First-principles data

Within r²SCAN+rVV10, a free-standing HfO2 slab (parent phase: polar orthorhombic Pca21, orientation: (001), cation layers: 2) (polar c axis, 2 O replaced by 2 F apiece on each surface per 26 Å² cell, faces labeled by the as-cut polarization) (remark: not checked against measurements; the film left that phase as it relaxed, and what it became depends on the search) is found to have a mean cation–anion bond length in cation layer 1 (numbered from the positively polarized face) of 2.080 angstrom and a mean cation–anion bond length in cation layer 2 (numbered from the positively polarized face) of 2.080 angstrom.